Simulation summary

1. first activated complex formed as H3PO4 splits the cadmium–tellurium bond of Cd(OH)(H2O)2-TeH (a cluster mimicking CdTe) in aqueous solution, 3 further explicit waters, etchant at 1 mol/L, a path on which the metal first binds the new group; at this point: Cd-O forms: B3LYP-D4/C-PCM Cd-Te bond distance (bond to the leaving group) 2.792 Å, magnitude of the imaginary vibrational frequency 47 cm^-1, bond-forming Cd–O distance 2.666 Å, angle between the incoming and leaving groups at the reaction center 166 °